First-principles data

Q: What does DFT (r2SCAN) give for Pb2LiCuS2F2 [P-4m2] (remark: doubtful)?
A: The hole conductivity effective mass (directional harmonic mean) is 1.414 m₀.

Q: What does vdW-DF2 give for Sb2SSeTe [C2/m, No. 12]?
A: The lowest optical-branch frequency at the BZ center (negative for an imaginary mode) is -47.36 cm-1.

Q: What does DFT (r2SCAN) give for Ta2MoO6 [P-31m]?
A: The density of states within about 0.2 eV of the Fermi energy is 0.429 states/eV per atom, the spin polarisation near the Fermi level is 7.29 % and the maximum site-projected spin moment is 2.046 μ_B.

Q: What does HSE06+D3(BJ) give for C36H22Br3N10 [P-1, No. 2]?
A: The net magnetic moment μ is 0.01 Bohr magnetons per atom.

Q: What does PET-OMat-S (machine-learned potential) give for CuRb2BrCl2I [Amm2, No. 38] (remark: not the ground state)?
A: The enthalpy of formation is -1.33 eV/atom.

Q: What does BEEF-vdW give for Ni2Co4Ir [R3m, No. 160] (-3% biaxial strain in the (0001) plane)?
A: The density of states within about 0.2 eV of the Fermi energy is 1.109 states/eV per atom, the spin polarisation near the Fermi level is -51.90 % and the maximum site-projected spin moment is 1.705 μ_B.

Q: What does DFT (LDA) give for AlAuGeSe4 [I-4, No. 82]?
A: The hole conductivity effective mass (directional harmonic mean) is 0.203 m₀.

Q: What does DFT (r2SCAN) give for OsCuBa2O6 [I4/m, No. 87]?
A: The density of states within about 0.2 eV of the Fermi energy is 0.635 states/eV per atom, the spin polarisation near the Fermi level is 60.93 % and the maximum site-projected spin moment is 1.154 μ_B.

Q: What does DFT (LDA) give for ordered Ga0.875Al0.125Te0.125Se0.875 [P3m1, No. 156] (-0.5% uniaxial strain along [1-100])?
A: The calculated direct band gap is 0.514 eV.

Q: What does DFT (PBEsol) give for ordered SrAgP0.5Sb0.5 [P-6m2, No. 187]?
A: The bulk elastic modulus is 54 GPa.

Task: estimate the v2-sregTM result for Ni2Ru3Y [P6/mmm, No. 191].
Answer: density of states within about 0.2 eV of the Fermi energy 1.066 states/eV per atom

Task: estimate the WC result for Al4Ir2Fe [P4/mmm, No. 123] (remark: doubtful: it includes the strain energy of another functional's geometry).
Answer: enthalpy of formation -0.64 eV/atom